Q: What does RPBE//r2SCAN+rVV10 give for the etch step *TiCl3 + HCl(g) → *TiCl3-Cl + H (on 1 O) (HCl splitting its H-Cl bond; once the site has reacted with 3 HCl) on bare anatase TiO2(101) (1.16 nm² cell) (remark: not checked against measurements; a higher saddle may lie on the way; a lower path may exist; the saddle covers only a later part of the step; the saddle may be that of another motion)?
A: The Ea from the adsorbed state is 0.41 eV and the transition state energy with respect to the separated reactants is 0.36 eV.

Task: estimate the PBEsol ΔSCF on r2SCAN geometries result for a defect pair of an O vacancy and an O vacancy in rutile germanium dioxide (charge 0, atom: Ge with 3 O at 1.87 to 1.96 Å, 1.3 Å from the defect) (remark: such values missed their lab check).
Answer: Ge 2p core-level shift (CLS) referenced to the ideal bulk crystal -0.76 eV

Q: What does rev-vdW-DF2 give for Sb_2/CH3–Si(111) (one CH3 on each top-layer Si atom) (lowest-energy structure found, unreacted with the surface) (remark: the same calculation in r2SCAN+rVV10 missed its lab check)?
A: The binding energy per atom relative to isolated adatoms (positive = bound) is 1.62 eV, the adatom detachment energy (one atom, final state an isolated adatom) is 3.25 eV and the binding energy per atom relative to free atoms (positive = bound) is 1.78 eV.

Task: estimate the rev-vdW-DF2//r2SCAN+rVV10 result for the reaction Hf(NMe2)4 → C8H23HfN4* + H* (by C-H scission; Hf(NMe2)4 = tetrakis(dimethylamido)hafnium) at a full inhibitor layer of butylamine (bound by BuNH2 → C4H10N* + ½ H2; 2.5 per nm²), less one molecule per cell, on Ru (0001), bare (surface cell area 1.57 nm²) (remark: not checked against measurements).
Answer: ETS relative to the separated reactants -0.94 eV, activation barrier relative to the adsorbed state 0.36 eV, inhibitor-induced shift in transition-state energy (inhibited minus uninhibited surface, each at its best site) 1.89 eV and reaction energy before product desorption, relative to the separated reactants -1.90 eV